First-principles data

MS2 run on Sc₅Al₂Sb₇ (scandium aluminum antimonide) (#12) finished: N(E) within ~0.4 eV of E_F = 0.329 states/eV per atom
rev-vdW-DF2 run on Sn₄Si₄C₅Ge₃ (#156), under biaxial strain of +1.5% in the (101̄0) plane finished: N(E) within ~0.4 eV of E_F = 0.149 states/eV per atom, energy relative to the unstrained structure = 3.557 meV per atom, avg. in-plane stress (+ = tension) = 2.059 GPa
GGA-PBEsol run on SnSi₅C₂Ge₄ (#6), (001) in-plane biaxial strain of -1.5%, no out-of-plane cell relaxation (remark: doubtful) finished: N(E) within ~0.4 eV of E_F = 0.206 states/eV per atom, energy relative to the unstrained structure = 5.641 meV per atom
r²SCAN run on CoPdNi₂Si₈ (cobalt palladium nickel silicide) (#8), under biaxial strain of +1.6% in the (010) plane finished: N(E) within ~0.4 eV of E_F = 0.209 states/eV per atom, avg. in-plane stress (+ = tension) = 4.339 GPa
DFT-LDA run on Ta₃Nb₃C₂As₄ (#164) finished: N(E) within ~0.4 eV of E_F = 0.706 states/eV per atom
vdW-DF run on Nb₂CN (#166) finished: N(E) within ~0.4 eV of E_F = 0.321 states/eV per atom
r²SCAN run on PdNi intermetallic (#166) finished: N(E) within ~0.4 eV of E_F = 0.718 states/eV per atom, spin polarization near the Fermi level = -55.53 %, max. atomic spin moment m_s = 1.036 μB
PBE+D3(BJ) run on SbB₂As₃ (#187) finished: N(E) within ~0.4 eV of E_F = 0.182 states/eV per atom
DFT-LDA run on Ti₈N₅ (titanium nitride) (#115), (100) in-plane biaxial strain of +1.5%, no out-of-plane cell relaxation finished: N(E) within ~0.4 eV of E_F = 0.585 states/eV per atom
GGA-PBE run on HfSi (P63/mmc) finished: N(E) within ~0.4 eV of E_F = 0.228 states/eV per atom, ΔE relative to Pnma = 664.0 meV per atom
optB86b-vdW run on fcc Ba finished: N(E) within ~0.4 eV of E_F = 1.714 states/eV per atom, direction-averaged ω_p = 2.913 eV, (ρλ)_avg over directions = 20.21 10⁻¹⁶ Ω m², structural energy difference ΔE relative to the bcc phase = 18.96 meV per atom
PBE+D3(BJ) run on delta-MoN (P63mc) finished: N(E) within ~0.4 eV of E_F = 0.401 states/eV per atom
GGA-PBE run on Au₂CuSn₃ intermetallic (#164), uniaxially strained by +1.5% along [0001], zero transverse strain finished: N(E) within ~0.4 eV of E_F = 0.347 states/eV per atom
WC run on alpha-Nb₂C (#62), -0.8% uniaxial deformation along [010] finished: N(E) within ~0.4 eV of E_F = 0.431 states/eV per atom
revTPSS run on ZrSeS (#164) finished: N(E) within ~0.4 eV of E_F = 0.389 states/eV per atom
GGA-PBE run on lacunar spinel Mo₄GaSe₈, under biaxial strain of +0.8% in the (001) plane (remark: doubtful) finished: N(E) within ~0.4 eV of E_F = 0.370 states/eV per atom
r²SCAN run on tetragonal Ta₅Si₃, under biaxial strain of +1% in the (110) plane finished: N(E) within ~0.4 eV of E_F = 0.346 states/eV per atom, energy relative to the unstrained structure = 4.225 meV per atom, avg. in-plane stress (+ = tension) = 4.239 GPa
DFT-LDA run on Cu₆SbAsSe₈ (#38), under biaxial strain of -0.75% in the (001) plane finished: N(E) within ~0.4 eV of E_F = 0.385 states/eV per atom
GGA-PBEsol run on ordered Ta₀.₇₅Nb₀.₂₅Al₂ (#156) finished: N(E) within ~0.4 eV of E_F = 0.556 states/eV per atom
GGA-PBE run on ordered Zr₀.₅Ti₄.₅Ge₃ (#38), under biaxial strain of -1.6% in the (010) plane finished: N(E) within ~0.4 eV of E_F = 0.718 states/eV per atom, energy relative to the unstrained structure = 6.946 meV per atom, avg. in-plane stress (+ = tension) = -4.299 GPa
GGA-PBE run on WGeSi (#72) finished: N(E) within ~0.4 eV of E_F = 0.193 states/eV per atom
GGA-PBE run on NbW3S7Se (P3m1), -1% uniaxial strain along [1-100] finished: N(E) within ~0.4 eV of E_F = 0.190 states/eV per atom
GGA-PBEsol run on ordered Hf₀.₅Zr₀.₅N (#156) finished: N(E) within ~0.4 eV of E_F = 0.318 states/eV per atom, energy relative to the P3̄m1 ordering = -4.134 meV per atom
r2SCAN+rVV10 run on CuZn₂O₃ (copper zinc oxide) (#8) (remark: doubtful) finished: N(E) within ~0.4 eV of E_F = 0.324 states/eV per atom, spin polarization near the Fermi level = -75.53 %
optB88-vdW run on MoZr₅N₆ (molybdenum zirconium nitride) (#187) finished: N(E) within ~0.4 eV of E_F = 0.427 states/eV per atom
r2SCAN+rVV10 run on ordered VS₁.₅Se₀.₅ (#187), (0001) in-plane biaxial strain of +3%, no out-of-plane cell relaxation finished: N(E) within ~0.4 eV of E_F = 0.269 states/eV per atom, spin polarization near the Fermi level = -1.05 %, max. atomic spin moment m_s = 1.074 μB
DFT-LDA run on Cu2FeGeSe4 (I-42m) finished: N(E) within ~0.4 eV of E_F = 0.429 states/eV per atom, max. atomic spin moment m_s = 3.006 μB
GGA-PBEsol run on Sn₃MoS₂Se₆ (#156) finished: N(E) within ~0.4 eV of E_F = 0.406 states/eV per atom
PBE+D3(BJ) run on Nb₂Sn₂S₃Se₅ (#156) (remark: doubtful) finished: N(E) within ~0.4 eV of E_F = 0.523 states/eV per atom
GGA-PBEsol run on HfNbTi₂O₈ (hafnium niobium titanium oxide) (#35) finished: N(E) within ~0.4 eV of E_F = 0.346 states/eV per atom, spin polarization near the Fermi level = 37.64 %, max. atomic spin moment m_s = 0.278 μB
DFT-LDA run on mu-Nb₇Co₆, under biaxial strain of -1.5% in the (0001) plane finished: N(E) within ~0.4 eV of E_F = 1.134 states/eV per atom
GGA-PBE run on PdRuFe₄ intermetallic (#67) finished: N(E) within ~0.4 eV of E_F = 0.983 states/eV per atom, spin polarization near the Fermi level = -15.41 %, max. atomic spin moment m_s = 2.741 μB